DFT results

| Compound | Symmetry | Method | Remark | Mixing enthalpy with respect to Cm Pt$_{3}$IrSi$_{4}$ and Cm Pt$_{3}$CoSi$_{4}$ [meV atom⁻¹] |
|---|---|---|---|---|
| IrCoPt$_{6}$Si$_{8}$ | Cm | MS2 | doubtful: it includes the strain energy of another functional's geometry | 2.145 |